Calculated properties

With r2SCAN0, we obtain for barium gallium tin selenide (Ba₄Ga₄SnSe₁₂) [#114] an a-axis length of 13.732 Å and a cell parameter along the c axis of 6.526 Å. In experiments on it, a = 13.607, c = 6.51 Å (tetragonal).